| Crystal | Case | Theory | Remark | Vacuum work function [eV] |
|---|---|---|---|---|
| La2CNIBr | atomically thin sheet | PBE | doubtful | 4.9 |